Computed values

monoclinic AcH(CN₂) (P2₁/m) was studied in DFT-r2SCAN, where its formation energy per atom equals -0.89 eV per atom.
Within r2SCAN+rVV10, triclinic C₇H₉NO₄S (P1̄) is found to have a formation energy per atom of -0.42 eV per atom.
SrLa2Co (R3m) was studied in DFT-r2SCAN, where its formation energy per atom equals 0.04 eV per atom.
monoclinic C₁₂H₈Ca₂O₆ (P2₁/c) was studied in r2SCAN+rVV10, where its formation energy per atom equals -0.85 eV per atom.